With PBEsol + Landauer transport, we obtain for Ta at the Σ9 (221)[1-10] symmetric tilt grain boundary in fcc Rh (substituting for Rh, 1.15 solute atoms per nm²) (remark: the same calculation in r2SCAN missed its lab check on pure metals' clean boundaries; may not be converged) a specific resistance added to the clean boundary's of 0.051 fΩ m², a specific resistance of 0.458 fΩ m², a mean electron reflection probability of 50.7 % and a Landauer conductance per area of 1.107 ×10¹⁵ S/m². Calculations on an ordered monolayer of the phosphonic acid C12H11O3P (R-PO(OH)2 → RPO3H* + ½ H2, R = biphenyl-4-yl) on clean cobalt (0001) surface (areal density 3.81 nm⁻², 2-molecule supercell) with optB88-vdW on rev-vdW-DF2 geometries (remark: this kind of calculation missed its lab check; such changes were mostly too negative; noisy by about 0.05 eV) yield a change in work function on coating of -2.31 eV. With harmonic transition-state theory on RPBE//rev-vdW-DF2, we obtain for the reaction Mo((CH3)3CN)2Cl2* → Mo((CH3)3CN)Cl2* + (CH3)3CN* on Mo(110) precovered with 5.7 CH3 per nm² (periodic surface cell of 1.75 square nanometres) (remark: a ligand has nearly left the adsorbed molecule; the barrier may be too high, as the path starts above the reactants' lowest state; may be too fast, as any rise to the separated fragments isn't counted; the reactant is unbound in this method, so this means little) a log10 of the forward rate constant in s⁻¹ (200 °C) of -4.5, a log10 of the forward rate constant in s⁻¹ (300 °C) of -1.7 and a log10 of the forward rate constant in s⁻¹ (400 °C) of 0.3. Calculations on the (Li_Ga–Ti_Ga) defect complex in beta-Ga2O3 (space group #12) (charge +2, spin 3/2, on the Ga site with 4 O at a mean 1.84 Å and the Ga site with 6 O at a mean 2.00 Å, about Cs symmetry, nucleus: O with 3 Ga at 1.86 to 1.99 Å, 4.9 Å from the atom with the most spin, mean of 2 alike) with r²SCAN on HSE06 geometries (remark: the ground state is unsure; in a test radical the isotropic part was over 25% off the all-electron value) yield an isotropic ¹⁷O hyperfine coupling a of -15.0 MHz and an axial ¹⁷O hyperfine coupling b (A∥ = a + 2b) of -10.0 MHz. With r²SCAN ΔSCF on r²SCAN+rVV10 geometries, we obtain for a Cl atom (in Cl4Ta; bonded to Ta; Cl-Ta 2.42 Å) of reacted TaCl5 (split into Cl4Ta (on O and Zn) and Cl (on Zn)) on hydroxylated wurtzite ZnO(0001), with 5.6 bridging OH per nm² (coverage 0.92 per nm²) (remark: not checked against measurements; the slab has an unscreened polarization field; other products may be lower) a core-level Cl 2p3/2 binding-energy shift (relative to Cl bonded to Ta in gaseous TaCl5, a mean over 5 such atoms) of -4.77 eV, an initial-state part of the Cl 2p3/2 shift (relative to Cl bonded to Ta in gaseous TaCl5, a mean over 5 such atoms) of -3.92 eV and a final-state (screening) part of the Cl 2p3/2 shift (relative to Cl bonded to Ta in gaseous TaCl5, a mean over 5 such atoms) of -0.85 eV. Calculations on a Zn atom (bonded to 5 O; to 4 O without the defect; 2.49 Å from the defect) at interstitial H (charge +1; as a hydroxyl; nearest metals Zn at 2.5 Å, In at 2.7 Å, In at 2.8 Å, In at 2.8 Å and In at 3.4 Å) in amorphous 10:1:1 indium-gallium-zinc oxide with HSE06 on r²SCAN geometries (remark: such values missed their lab check; a learned potential made the glass) yield a quadrupole coupling C_Q of ⁶⁷Zn of -16.2 MHz. With HSE06, we obtain for the (Au_Si–Na_i) defect complex in Si (charge +1, spin 1/2, about Cs symmetry, nucleus: Si with 4 Si at 2.35 to 2.36 Å, 3.77 Å from the atom with the most spin, mean of 2 alike) (remark: the ground state is unsure; the isotropic part lacks core polarization) a principal ²⁹Si hyperfine value (smallest in size) of -10.7 MHz, a principal ²⁹Si hyperfine value (middle in size) of -11.3 MHz and a principal ²⁹Si hyperfine value (largest in size) of -24.9 MHz. With HSE06-D3(BJ)//r²SCAN+rVV10, we obtain for the reaction SiH3CH3(g) → SiH2CH3* + H* (dissociative adsorption) at the two atoms of one dimer (bare Si and bare Si) on otherwise H-covered 3C-SiC(001)-2×1 (1.52 nm² cell) (remark: not checked against measurements) an adsorption energy before reaction (negative if bound) of -0.89 eV and a reaction energy (from the separated reactants to the product) of -3.41 eV. With harmonic transition-state theory on RPBE//rev-vdW-DF2, we obtain for the reaction Rh(PF3)* → Rh* + PF3* on Al/Rh-terminated RhAl(110) precovered with 11.9 Al per nm² (periodic surface cell of 1.01 square nanometres) a log10 of the forward rate constant in s⁻¹ (200 °C) of 7.1, a log10 of the forward rate constant in s⁻¹ (300 °C) of 8.2, a log10 of the forward rate constant in s⁻¹ (400 °C) of 9.0 and a log10 of the backward rate constant in s⁻¹ (300 °C, per site at unit coverages) of 12.4. With TASK, we obtain for interstitial O near the interface of amorphous HfO2 on amorphous SiO2 (1.3 Å into the amorphous HfO2 from interface 1, bonded to 3 Hf at charge +1, bonded to 1 Hf + 1 Si at charge -2) (remark: one site in one model; one charge is only metastable; the glass itself may hold the carrier; the defect moves or rebonds away from this site; the same calculation in HSE06 missed its lab check) a transition level above valence band of amorphous HfO2 (+1/0) of -0.20 eV. Calculations on CH3NH* → CH2NH* + H* on D0₂₃-ZrAl3(110), Al-terminated with harmonic transition-state theory on r²SCAN+rVV10//rev-vdW-DF2 (remark: the same calculation in rev-vdW-DF2 missed its lab check on barriers) yield a log10 of the forward rate constant in s⁻¹ (200 °C) of -9.3, a log10 of the forward rate constant in s⁻¹ (300 °C) of -5.4, a log10 of the forward rate constant in s⁻¹ (400 °C) of -2.7 and a log10 of the backward rate constant in s⁻¹ (300 °C, per site at unit coverages) of 2.8. With r²SCAN, we obtain for N migration by the interstitial mechanism in theta-Al2O3 (space group C2/m) (path: the lowest for long-range travel along one line, charge -3) (remark: a rival form or path lies close; not checked against measurements) a lowest principal value of the saddle's elastic dipole less the ground state's orientation average (positive if it expands the crystal) of -16.4 eV, a middle principal value of the saddle's elastic dipole less the ground state's orientation average (positive if it expands the crystal) of -0.2 eV and a highest principal value of the saddle's elastic dipole less the ground state's orientation average (positive if it expands the crystal) of 3.6 eV.